Calculated properties

DFT (PBEsol) predicts that ordered MgGe0.5Si0.5O3 [Cc, no. 9] has a vt (polycrystal) of 4.305 km s⁻¹ and a Debye temperature from elastic constants of 648.4 K.
HSE06 hybrid DFT predicts that YGaH6 [Fm-3m, no. 225] has a computed energy band gap of 2.92 eV.
PET-OMat-S (machine-learned potential) predicts that Sc5RhAu4 [P4/mmm, no. 123] has a cell volume per atom of 19.1 Å³ per atom.
DFT (PBEsol) predicts that ordered Ba0.5Sr0.5ZrO3 [Pmm2, no. 25] (remark: without LO-TO splitting) has a highest-frequency Γ mode without LO–TO splitting of 753 cm-1.